DFT results

Task: estimate the HSE06 on r2SCAN+rVV10 geometries result for Ti-doped antipolar orthorhombic Pbca ZrO$_{2}$ with 12.5% of the cation sites occupied by Ti (in-plane lattice fixed to the polar phase's (001) plane at -2% biaxial strain, most stable orientation of this phase, one Zr$_{28}$Ti$_{4}$O$_{64}$ special quasirandom structure) (remark: not checked against measurements).
Answer: top of the occupied states relative to that of the polar orthorhombic Pca2_1 film, anion-aligned -0.11 eV and conduction band minimum relative to that of the polar Pca21 film (aligned at the anions) -0.19 eV

Q: What does HSE06 on r2SCAN+rVV10 geometries give for Ba-doped polar orthorhombic ZrO$_{2}$ (Pca2₁) with Ba on 6.25% of cation sites and charge-compensating vacancies on 3.12% of O sites (in-plane lattice fixed to the polar phase's (111) plane at 0% biaxial strain, most stable orientation of this phase, one Zr$_{30}$Ba$_{2}$O$_{62}$ special quasirandom structure) (remark: not checked against measurements)?
A: The top of the occupied states relative to that of the polar orthorhombic Pca2_1 film, anion-aligned is 0.00 eV and the conduction band minimum relative to that of the polar Pca21 film (aligned at the anions) is 0.00 eV.

Q: What does HSE06 on r2SCAN+rVV10 geometries give for tetragonal (P42/nmc) Hf0.5Zr0.5O2 with Sc on 12.5% of the cation sites and compensating vacancies on 3.12% of the O sites (clamped to the polar phase's (111) plane at 0% biaxial strain, in its own lowest orientation, one quasi-random Hf14Zr14Sc4O62 cell) (remark: not checked against measurements)?
A: The top of the occupied states relative to that of the polar orthorhombic Pca2_1 film, anion-aligned is -0.09 eV and the conduction band minimum relative to that of the polar Pca21 film (aligned at the anions) is 0.37 eV.